Computed values

[vdW-DF-cx] monoclinic RbLiSnO₂ (space group C2/m): mean atomic volume = 19.0 A^3/atom
[r²SCAN] rhombohedral SrB₂S₄ (space group R3̄) (remark: with a line 95% as strong at 329 cm⁻¹): frequency of the most intense Raman mode in the 120–400 cm⁻¹ range = 144 cm⁻¹
[r²SCAN] AuRhS2 (space group C2/m): optical permittivity ε_opt = 18.37, min ω_opt(Γ) = 50 cm⁻¹, max. Gamma-point phonon frequency (incl. LO/TO splitting) = 391 cm⁻¹
[r²SCAN+rVV10] orthorhombic LiAuS (space group Cmcm): crystal density = 6.71 g/cm^3, energy relative to competing phases = 74 meV atom⁻¹, crystal binding energy relative to isolated atoms = 3.56 eV per atom